Calculated properties

Task: estimate the GGA-PBEsol result for the (10-10) surface of TiRhP [P-62m] (16.2 Å film).
Answer: average nearest-neighbour interatomic distance 2.405 Å, separation of the film's two opposite outermost atomic planes 14.85 Å and shortest nearest-neighbor distance 2.320 Å

Q: What does GGA-PBEsol give for the (10-10) facet of ErCuAl [P-62m, no. 189] (6.0 Å thick film)?
A: The average nearest-neighbour interatomic distance is 2.627 Å, the separation of the film's two opposite outermost atomic planes is 4.865 Å and the shortest nearest-neighbor distance is 2.525 Å.

Task: estimate the r²SCAN result for the (110) surface of Ti5In4 [I4/mmm] (21.4 Å film).
Answer: average nearest-neighbour interatomic distance 2.878 Å, separation of the film's two opposite outermost atomic planes 20.31 Å and shortest nearest-neighbor distance 2.773 Å

Q: What does HSE give for the (010) facet of MgZn4Se4Te [Imm2, no. 44] (6.1 Å thick film)?
A: The average nearest-neighbour interatomic distance is 2.460 Å, the separation of the film's two opposite outermost atomic planes is 4.669 Å and the shortest nearest-neighbor distance is 2.416 Å.

Q: What does r2SCAN+D3(BJ) give for a two-dimensional structure of HgVO3 [P-1, no. 2] (2-layer)?
A: The average nearest-neighbour interatomic distance is 1.779 Å, the geometric thickness (center to center of the outermost atoms) is 8.595 Å and the average layer-to-layer distance is 4.025 Å.

Task: estimate the r²SCAN result for the (100) facet of Ti3Zn2Ga [Cmmm, no. 65] (5.9 Å thick film).
Answer: average nearest-neighbour interatomic distance 2.718 Å, separation of the film's two opposite outermost atomic planes 4.053 Å and shortest nearest-neighbor distance 2.706 Å

Q: What does r²SCAN give for the (010) facet of Co2SnGe [P2_1/c, no. 14] (9.4 Å thick film)?
A: The average nearest-neighbour interatomic distance is 2.359 Å, the separation of the film's two opposite outermost atomic planes is 8.564 Å and the shortest nearest-neighbor distance is 2.259 Å.

Task: estimate the r²SCAN result for the (10-10) facet of WTi2O6 [P-31m, no. 162] (12.9 Å thick film).
Answer: average nearest-neighbour interatomic distance 1.933 Å, separation of the film's two opposite outermost atomic planes 11.36 Å and shortest nearest-neighbor distance 1.874 Å

Q: What does r²SCAN give for the (110) facet of InNiBi [F-43m, no. 216] (6.7 Å thick film)?
A: The average nearest-neighbour interatomic distance is 2.679 Å, the separation of the film's two opposite outermost atomic planes is 4.830 Å and the shortest nearest-neighbor distance is 2.567 Å.

Task: estimate the r²SCAN result for the (10-10) surface of TiPo [P63/mmc] (9.7 Å film).
Answer: average nearest-neighbour interatomic distance 2.759 Å, separation of the film's two opposite outermost atomic planes 8.586 Å and shortest nearest-neighbor distance 2.678 Å

Q: What does r²SCAN give for the (0001) surface of Ti3Pd4In2 [P-3m1] (8.5 Å film)?
A: The average nearest-neighbour interatomic distance is 2.650 Å, the separation of the film's two opposite outermost atomic planes is 6.713 Å and the shortest nearest-neighbor distance is 2.587 Å.

Task: estimate the r²SCAN result for the (101) facet of TaNb2Mo3 [P4/mmm, no. 123] (6.1 Å thick film).
Answer: average nearest-neighbour interatomic distance 2.623 Å, separation of the film's two opposite outermost atomic planes 4.726 Å and shortest nearest-neighbor distance 2.584 Å

Task: estimate the r²SCAN result for the (100) surface of CuAuSn [I4/mmm] (4.1 Å film).
Answer: average nearest-neighbour interatomic distance 2.591 Å, separation of the film's two opposite outermost atomic planes 2.688 Å and shortest nearest-neighbor distance 2.553 Å

Q: What does r²SCAN give for the (100) facet of Pb2Sn2SeTe3 [C2/m, no. 12] (14.5 Å thick film)?
A: The average nearest-neighbour interatomic distance is 2.978 Å, the separation of the film's two opposite outermost atomic planes is 14.86 Å and the shortest nearest-neighbor distance is 2.851 Å.

Q: What does HSE give for the (110) facet of BeZnS2 [I-42d, no. 122] (5.4 Å thick film)?
A: The average nearest-neighbour interatomic distance is 2.097 Å, the separation of the film's two opposite outermost atomic planes is 4.083 Å and the shortest nearest-neighbor distance is 2.004 Å.

Task: estimate the r²SCAN result for the (11-20) facet of Sr2PdCuAs2 [P-6m2, no. 187] (6.3 Å thick film).
Answer: average nearest-neighbour interatomic distance 2.615 Å, separation of the film's two opposite outermost atomic planes 4.374 Å and shortest nearest-neighbor distance 2.316 Å

Task: estimate the GGA-PBEsol result for the (100) surface of MgAl2GeO6 [C2/c] (7.9 Å film).
Answer: average nearest-neighbour interatomic distance 1.779 Å, separation of the film's two opposite outermost atomic planes 7.102 Å and shortest nearest-neighbor distance 1.705 Å

Task: estimate the GGA-PBEsol result for the (110) facet of CeAl [Cmcm, no. 63] (20.2 Å thick film).
Answer: average nearest-neighbour interatomic distance 2.817 Å, separation of the film's two opposite outermost atomic planes 18.67 Å and shortest nearest-neighbor distance 2.595 Å

Q: What does r²SCAN give for the (11-20) surface of ZrCuSn [P-6m2] (6.6 Å film)?
A: The average nearest-neighbour interatomic distance is 2.671 Å, the separation of the film's two opposite outermost atomic planes is 4.753 Å and the shortest nearest-neighbor distance is 2.491 Å.

Task: estimate the HSE result for the (100) surface of Cs2ReFBr5 [I4mm] (11.2 Å film) (remark: not the ground state).
Answer: average nearest-neighbour interatomic distance 2.646 Å, separation of the film's two opposite outermost atomic planes 11.01 Å and shortest nearest-neighbor distance 1.934 Å

Task: estimate the r²SCAN result for the (110) surface of YB6 [Pm-3m] (5.8 Å film).
Answer: average nearest-neighbour interatomic distance 1.854 Å, separation of the film's two opposite outermost atomic planes 4.622 Å and shortest nearest-neighbor distance 1.629 Å

Task: estimate the r²SCAN result for the (111) facet of Cs2WBr6 [Fm-3m, no. 225] (6.1 Å thick film).
Answer: average nearest-neighbour interatomic distance 2.799 Å, separation of the film's two opposite outermost atomic planes 2.933 Å and shortest nearest-neighbor distance 2.538 Å

Q: What does HSE give for the (100) facet of Zn2ZrF8 [C2/m, no. 12] (9.4 Å thick film)?
A: The average nearest-neighbour interatomic distance is 1.994 Å, the separation of the film's two opposite outermost atomic planes is 7.424 Å and the shortest nearest-neighbor distance is 1.968 Å.

Task: estimate the r²SCAN result for the (110) facet of Mg3Sc4Al [P4/mmm, no. 123] (12.3 Å thick film).
Answer: average nearest-neighbour interatomic distance 3.016 Å, separation of the film's two opposite outermost atomic planes 10.29 Å and shortest nearest-neighbor distance 2.902 Å